Calculated properties

- rhombohedral intermetallic Sc4RuAu2Ga (R-3m): HSE bulk modulus B 113 GPa